Computed values

formula, symmetry, case, theory, electron mobility from full matrix elements [cm²/(V s)]
SrZnO₂, "Pnma, No. 62", -, "full matrix elements in PBEsol, on HSE06's bands", 120
orthorhombic BaSi2, Pnma, -, "full matrix elements in PBEsol, on HSE06's bands", 50
CdGaAsS, R3m, -, "full matrix elements in PBEsol, on HSE06's bands", 3300
Ga₄As₃P, "P-43m, No. 215", -, "full matrix elements in PBEsol, on HSE06's bands", 7000
1T-PtS2, P-3m1, -, "full matrix elements in PBEsol, on HSE06's bands", 390
Cu2InAlS4, I-4, -, "full matrix elements in PBEsol, on HSE06's bands", 580
AgAl3As2Te2, P-4m2, -, "full matrix elements in PBEsol, on HSE06's bands", 190
CsAuTe, "Pmma, No. 51", carriers: electrons, "full matrix elements in PBEsol, on HSE06's bands", 90